formula	symmetry	case	method	remark	result
Ta5Mo4Ni	P4/mmm	(110) surface, 9.0 Å film	HSE06 hybrid DFT	doubtful: it includes the strain energy of another functional's geometry	γ_surf 2.82 J m⁻²
Ba2PdCuAl6	No. 166	Sr substitutional on Ba, 1 out of 8	r2SCAN meta-GGA	-	electronic DOS in a window of about ±0.4 eV centered on the Fermi energy 0.269 states/eV per atom
Ni6SiS2	No. 107	-	MACE-MPA-0 (machine-learned potential)	-	c44 51.95 GPa; Poisson's ratio (Voigt–Reuss–Hill average) 0.331; longitudinal acoustic velocity (polycrystalline average) 5.590 km s⁻¹; shear sound speed (polycrystalline) 2.810 km s⁻¹; θD from the mean sound velocity 406.0 K
SrRuP	No. 129	neutral P monovacancy, 24-atom simulation cell	DFT (PBEsol)	-	electronic DOS in a window of about ±0.4 eV centered on the Fermi energy 0.679 states/eV per atom
Hf2TiMoN2	No. 38	-	HISS	-	calculated E_gap 0.00 eV
Pt3Ga	-	(101) surface slab, ≈9 Å thick, Pt → Ni substitution at the outermost Pt sites	PBEsol+DMFT	-	highest long-lived on-site d-electron moment in the paramagnetic (PM) phase 0.457 Bohr magnetons; largest instantaneous d-electron local moment 1.036 Bohr magnetons; m*/m_band 1.982
Pd13Cu3	No. 38	neutral Cu monovacancy (next to 1 Cu and 11 Pd), supercell of 32 atoms, under palladium-rich conditions	DFT (PBEsol)	-	E_form 1.45 eV
BaSiF6	R-3m	(11-20) surface, 7.2 Å film	r2SCAN meta-GGA	-	γ_surf 0.33 J m⁻²
RbK2H2F	I4/mmm	neutral H vacancy, 30-atom cell, from the pure elements	DFT-LDA	doubtful: it includes the strain energy of another functional's geometry	E_form 1.44 eV
MgZn3SeTe3	No. 8	-	HISS	-	calculated lowest direct bandgap 2.240 eV; direction-averaged hole mass mh (harmonic mean) 0.324 m_0
Hg3S2Se(11-20)	No. 156	thickness t = 4.2 Å	rMS-RPBEl	-	E_vac − E_CBM 4.01 eV
KFeAgF6	No. 5	neutral F monovacancy (site 3 of 3), 27-atom simulation cell	r2SCAN meta-GGA	doubtful: the cells may be in different spin or electronic states, so their differences needn't come from the stated change	net spin magnetization integrated over the cell 15 Bohr magnetons